Computed values

Within r²SCAN+U, O6Ta2Ti [#136] (remark: without LO-TO splitting) is found to have a top zone-centre optical mode of 819 cm⁻¹.